formula & space group & system & method & remark & change in relaxed work of separation per Se atom (bulk-to-surface segregation energy, negative if embrittling) [eV] & relative change in relaxed cleavage energy compared with the pristine crystal [%] & ideal work of separation to form two relaxed surfaces [J/m^2] \\
\hline
MoSi$_2$ & I4/mmm, #139 & (001) cleavage through a layer of substitutional Se on Si sites, C11b, Se areal density 2.44 atoms/nm², i.e. 1 per 4 primitive cells of the cleavage plane, no net charge, cleavage between layers separated by 1.33 Å, symmetric Si termination & RPBE on rescaled r²SCAN geometries & not checked against measurements & -2.76 & -24.4 & 3.29 \\